Simulation summary

1. ordered Ba0.5Ca0.5 (R-3m): DFT (r2SCAN) cell length a 4.184 Å, lattice parameter c 20.96 Å